SrCaSn(100) with a Li₂S(111) overlayer was studied in r²SCAN+rVV10 with HSE06 band edges, where its valence offset (film less substrate) equals -3.24 eV and its conduction offset (film less substrate) equals 0.466 eV.